Co2Ni3Cu2 (space group R3m, No. 160), (11-20)-oriented surface, t_film = 5.0 Å / PBE / mean distance to the nearest neighbour: 2.404 Å / distance between the film's outermost nuclei: 3.732 Å / shortest distance between two atoms: 2.357 Å
AgCuAl2 (space group P-6m2, No. 187), (11-20)-oriented surface, t_film = 7.1 Å / PBEsol / mean distance to the nearest neighbour: 2.516 Å / distance between the film's outermost nuclei: 5.736 Å / shortest distance between two atoms: 2.385 Å
BiSb3Te6 (space group Cm, No. 8), 2D sheet, 1-layer / PBE+D3(BJ) / mean distance to the nearest neighbour: 3.018 Å / height between the outermost atoms: 7.470 Å / lattice constant a: 4.267 Å / lattice constant b: 7.398 Å
BiSb3SeTe5 (space group Cm, No. 8), (010)-oriented surface, t_film = 8.5 Å / PBE / mean distance to the nearest neighbour: 2.787 Å / distance between the film's outermost nuclei: 10.16 Å / shortest distance between two atoms: 2.589 Å
TiW2 (space group Fmmm, No. 69), (100)-oriented surface, t_film = 6.3 Å / PBEsol / mean distance to the nearest neighbour: 2.602 Å / distance between the film's outermost nuclei: 4.817 Å / shortest distance between two atoms: 2.577 Å
NaHg2, (10-10) film, about 14 Å thick, with Al for the outermost Hg / PBE / mean distance to the nearest neighbour: 2.981 Å / height between the outermost atoms: 11.60 Å / distance from a replaced site to the nearest atom of the rest of the film: 2.698 Å
YPbPS (space group P4/mmm, No. 123), (110)-oriented surface, t_film = 11.6 Å / PBE / mean distance to the nearest neighbour: 2.810 Å / distance between the film's outermost nuclei: 8.849 Å / shortest distance between two atoms: 2.698 Å
elemental iron, thin film exposing the (001) face, ~14 Å thick, outermost Fe replaced by Cu / PBEsol (remark: doubtful) / mean distance to the nearest neighbour: 2.406 Å / height between the outermost atoms: 12.49 Å / distance from a replaced site to the nearest atom of the rest of the film: 2.507 Å